DFT results

H4SnP2F2 (space group C2/m) by rVV10 => lowest zone-centre optic mode frequency (negative when imaginary) 38.45 cm^-1
K2CaH3F (space group #71), -0.5% biaxial strain in the (001) plane by PBEsol+D4 => strain energy 0.218 meV/atom, average in-plane normal stress (+ tensile, − compressive) -0.378 GPa